Calculations on Cu2Cr3TaS8 [R-3m] with DFT (PBEsol) (remark: not the ground state) yield a magnetization M of 0.59 μB per atom.
Calculations on AlSbSc2 [Cmcm] with MACE-MPA-0 (machine-learned potential) yield a formation energy from the elements of -0.61 eV atom⁻¹.
With hybrid DFT (HSE06), we obtain for O2V [C2/m] (on the lattice of MnO2) a max. atomic spin moment ms of 0.889 Bohr magnetons.
Calculations on NpSi [P21/m] with hybrid DFT (HSE06) yield a computed E_gap of 0.00 eV.
Calculations on Ge2Sn2TiV3 [P3m1] with DFT (r2SCAN) (remark: doubtful) yield a D_calc of 6.701 g/cm3, a mean nearest-neighbor separation of 2.557 Å, a lattice constant a of 3.540 Å, a cell length c of 13.32 Å and a mean Sn-site bond distance (CN = 6) of 2.796 Å.
With hybrid DFT (HSE06), we obtain for Ag2GeSiTe4 [Fmm2] (+2% uniaxial strain along [001]) a lattice constant a of 8.211 Å, a length of lattice vector b of 9.787 Å, a cell length c of 12.42 Å, a D_calc of 5.502 g/cm3, a mean nearest-neighbor separation of 2.633 Å and a minimum distance from Te to its nearest neighbors of 2.487 Å.
With r2SCAN+D3(BJ)-ATM, we obtain for ORbS2V2 [P4/mmm] a formation energy from the elements of -1.82 eV atom⁻¹.
Calculations on In3N7Sc4 [I4/mmm] (-1% biaxial strain in the (001) plane) with DFT (PBEsol) yield a hole conductivity effective mass (directional harmonic mean) of 0.471 m_0, a strain-induced change in total energy of 2.991 meV/atom and an average in-plane stress (tensile positive) of -3.960 GPa.
With PBEsol+DMFT, we obtain for NiPdSiSr [P-3m1] a computed E_gap of 0.00 eV.
Calculations on O6TaTiY [P-31c] with SOGGA11 yield a lowest ω_opt(Γ) (< 0 if imaginary) of 30.55 cm^-1.
Calculations on B3Mg2 [C2/m] with rSCAN yield a DOS within ~0.2 eV of EF of 0.397 states/eV per atom.
With v2-sregTM, we obtain for TiBr2Cl [Amm2] a computed minimum vertical band gap of 0.411 eV.